First-principles data

1. AlB2N3 (space group P-6m2): rev-vdW-DF2 calculated bandgap energy 0.00 eV
2. tetragonal TiNbC2 (space group P4/mmm, tetragonal), lattice parameters set to HfTiC2 values: DFT-PBE calculated bandgap energy 0.00 eV
3. 19H-SiC (space group P3m1, trigonal): DFT-PBEsol calculated bandgap energy 1.85 eV; vs expt.: SiC (4H, P63mc): band gap = 3.23 eV (300 K)
4. In6AlGaS8 (space group Amm2), +1.2% biaxial strain in the (010) plane: DFT-r2SCAN calculated bandgap energy 1.00 eV